Computed values

compound; space group; system; theory; remark; result; experimental value
diamond cubic silicon; -; O_Si, charge-state-specific ground-state geometry; HSE06; -; "E(0/+1) - E_VBM 0.03 eV; pressure coefficient of the (+1/0) charge transition level with respect to the valence band edge -70 meV/GPa; ∂(E_CBM − ε(+1/0))/∂P 52 meV/GPa"; Si (Fd-3m): defect level below the conduction band 0.16 eV (for O, donor, deep level)
hexagonal La2O3; P-3m1; Zn on La's site, net spin 1 μB at charge 0 and 0 μB at charge -1; HISS; "the same atoms are lower as another defect; the host itself traps this carrier about as well; this method missed its lab check"; "E(-1/0) - E_VBM 1.33 eV; E_CBM - E(-1/0) 4.56 eV"; -
beta-silicon nitride; -; Taᵢ; DD-RSH-CAM; "a lower state may be missing; spin-orbit coupling matters here, and is left out; less sure for a partly filled d or f shell; this method missed its lab check"; "E(+2/+3) - E_VBM 1.27 eV; E_CBM - E(+2/+3) 5.61 eV; E(+1/+2) - E_VBM 3.89 eV; E_CBM - E(+1/+2) 3.00 eV; E(0/+1) - E_VBM 4.50 eV; E_CBM - E(0/+1) 2.39 eV"; -
zinc-blende Ge₀.₅Si₀.₅; -; Ta_Ge; DD-RSH-CAM; "spin-orbit coupling matters here, and is left out; less sure for a partly filled d or f shell; a charge may not be stable"; "E(0/+1) - E_VBM 0.11 eV; E_CBM - E(0/+1) 0.89 eV"; -
zinc-blende silicon carbide; -; B_Si–B_Si, charge-state-specific ground-state geometry; DD-r2SCAN; not checked against measurements; "E(-1/0) - E_VBM 1.07 eV; pressure coefficient of the (0/-1) charge transition level with respect to the valence band edge -2 meV/GPa; ∂(E_CBM − ε(0/-1))/∂P 0 meV/GPa"; -
P substituting for In in free-standing monolayer InSe; -; -; r2SCAN+rVV10+SOC; such values missed their lab check; "E(+1/+2) - E_VBM 0.11 eV; E_CBM - E(+1/+2) 1.93 eV; ε(+2/+1) − E_vac -6.13 eV; E(0/+1) - E_VBM 0.40 eV; E_CBM - E(0/+1) 1.65 eV; ε(+1/0) − E_vac -5.84 eV"; -
rhombohedral yttrium oxyfluoride; -; P_Y; r2SCAN with HSE06 band edges; the host's gap may be too narrow; "E(0/+2) - E_VBM 4.06 eV; E_CBM - E(0/+2) 2.58 eV"; -
alpha-quartz silicon dioxide; -; Se_O, charge-state-specific ground-state geometry; DD-r2SCAN; not checked against measurements; "E(0/+1) - E_VBM 3.77 eV; pressure coefficient of the (+1/0) charge transition level with respect to the valence band edge 65 meV/GPa; ∂(E_CBM − ε(+1/0))/∂P 64 meV/GPa"; -
cubic diamond (carbon); -; B_C–B_C, charge-state-specific ground-state geometry; r2SCAN; -; "E(-1/0) - E_VBM 0.87 eV; pressure coefficient of the (0/-1) charge transition level with respect to the valence band edge -2 meV/GPa; ∂(E_CBM − ε(0/-1))/∂P 8 meV/GPa"; -
cubic yttrium(III) oxide; -; F_O–F_O, charge-state-specific ground-state geometry; DD-r2SCAN; not checked against measurements; "E(-1/0) - E_VBM 5.98 eV; pressure coefficient of the (0/-1) charge transition level with respect to the valence band edge 31 meV/GPa; ∂(E_CBM − ε(0/-1))/∂P -1 meV/GPa"; -
hexagonal boron nitride; -; Bi_B; r2SCAN+rVV10 with HSE06 band edges; "spin-orbit coupling matters here, and is left out; the host's gap may be too narrow"; "E(0/+1) - E_VBM 0.47 eV; E_CBM - E(0/+1) 5.04 eV; E(-2/0) - E_VBM 4.75 eV; E_CBM - E(-2/0) 0.76 eV"; -
La on W's site in free-standing monolayer 2H-WS2; -; -; r2SCAN+rVV10; such values missed their lab check; "E(0/+1) - E_VBM -0.08 eV; E_CBM - E(0/+1) 2.05 eV; ε(+1/0) − E_vac -6.03 eV; E(-1/0) - E_VBM 0.89 eV; E_CBM - E(-1/0) 1.09 eV; ε(0/-1) − E_vac -5.07 eV"; -
substitutional Mn on the Mo site in freestanding 2H-MoSe₂ monolayer; -; -; rev-vdW-DF2; such values missed their lab check; "E(-2/-1) - E_VBM 2.19 eV; E_CBM - E(-2/-1) -0.70 eV; ε(-1/-2) − E_vac -3.34 eV"; -
monoclinic zirconium oxide; P2₁/c, monoclinic; Si_Zr, charge-state-specific ground-state geometry; HSE06; not checked against measurements; "E(0/+1) - E_VBM 0.81 eV; pressure coefficient of the (+1/0) charge transition level with respect to the valence band edge -22 meV/GPa; ∂(E_CBM − ε(+1/0))/∂P 19 meV/GPa"; -
ZnInGaO4; R3m; Pt on Ga's site; HSE06; "spin-orbit coupling matters here, and is left out; less sure for a partly filled d or f shell; the host's gap may be too narrow"; "E(0/+1) - E_VBM 0.99 eV; E_CBM - E(0/+1) 2.05 eV; E(-1/0) - E_VBM 2.09 eV; E_CBM - E(-1/0) 0.95 eV"; -
alpha-As2Te3; C2/m; P on Te's site, on the 4i site with 3 As neighbours at a mean 2.80 Å; HSE06 + a hydrogenic model with r2SCAN's band mass; "spin-orbit coupling matters here, and is left out; not converged with the cell's size; this method missed its lab check"; "E(-1/0) - E_VBM 0.00 eV; E_CBM - E(-1/0) 0.76 eV"; -
adatom of S on free-standing monolayer MoS2 (2H) under 2% biaxial compression; -; -; r2SCAN+rVV10+SOC; such values missed their lab check; "E(-1/0) - E_VBM 2.18 eV; E_CBM - E(-1/0) -0.25 eV; ε(0/-1) − E_vac -3.85 eV"; -
Ti on Mo's site beside a vacancy of Te in free-standing monolayer 2H-MoTe2; -; -; dielectric-dependent range-separated hybrid r2SCAN; such values missed their lab check; "E(0/+1) - E_VBM 0.23 eV; E_CBM - E(0/+1) 1.67 eV; ε(+1/0) − E_vac -5.17 eV; E(-1/0) - E_VBM 0.91 eV; E_CBM - E(-1/0) 1.00 eV; ε(0/-1) − E_vac -4.49 eV"; -
α-AlF3; R-3c; interstitial Co; HSE06; "a lower state may be missing; less sure for a partly filled d or f shell; the host's gap may be too narrow; this method missed its lab check"; "E(+1/+2) - E_VBM 5.46 eV; E_CBM - E(+1/+2) 5.08 eV; E(-1/+1) - E_VBM 8.90 eV; E_CBM - E(-1/+1) 1.63 eV"; -
Ag interstitial in hydrogenated amorphous silicon (a-Si:H, 10 at.% H); -; cell average, taking the minimum-energy configuration from each cell; HSE06 on r2SCAN geometries; "not checked against measurements; a learned potential made the glass"; E(-1/+1) - E_VBM 0.84 eV; -
ordered Hf₀.₅Zr₀.₅O₂; Pc, monoclinic; Ti_Hf–Hᵢ, ordered alloy, lowest-energy configuration for each charge state; r2SCAN; not checked against measurements; "E(-2/0) - E_VBM 3.44 eV; pressure coefficient of the (0/-2) charge transition level with respect to the valence band edge 10 meV/GPa; ∂(E_CBM − ε(0/-2))/∂P 3 meV/GPa"; -
wurtzite gallium(III) nitride; -; Nb_Ga, spin-polarized, total moment 0 μB at charge state +2 and 1 μB at charge state +1; HSE06; -; "E(+1/+2) - E_VBM 2.36 eV; E_CBM - E(+1/+2) 0.85 eV"; -
m-hafnium dioxide; -; Be_Hf, total magnetic moment 0 μB for q = 0 and 1 μB for q = -1, metastable configuration at q = -1; DD-r2SCAN; "it has rearranged away from the named sites; the same atoms are lower as another defect; one charge is never the lowest (negative U)"; "E(-1/0) - E_VBM 2.10 eV; E_CBM - E(-1/0) 4.48 eV"; -
beta-Ga2O3; C2/m; interstitial F; HSE06; "a lower state may be missing; the guest may have taken a host atom's site; the carriers may be the host's own; a charge may not be stable; the host's gap may be too narrow; this method missed its lab check"; "E(+2/+3) - E_VBM 0.49 eV; E_CBM - E(+2/+3) 3.73 eV"; -